According to transition-state theory on ωB97M-V//r²SCAN+rVV10, the reaction O-H* + HfCl4 → O-HfCl3* + HCl on model SiOCH: methylated a-SiO<sub>2</sub>, 2.8 Si-CH<sub>3</sub> nm⁻², 1.4 OH nm⁻² (supercell area 1.45 nm², p<sub>gas</sub> = 10 Pa) (remark: r2SCAN+rVV10 missed its lab check on sticking probabilities; one patch of a glass that a learned potential made; the slab may have a lower form) has an E<sub>a</sub>(from adsorbed state, 250 °C) in the Arrhenius rate law of 0.75 eV, a lg(k/s⁻¹) for the reaction starting from the adsorbed state, 250 °C of 5.2, a log10 of the back-reaction rate constant in s⁻¹ at 250 °C of 7.9 and a base-10 logarithm of the reactive sticking coefficient, 250 °C of -2.0.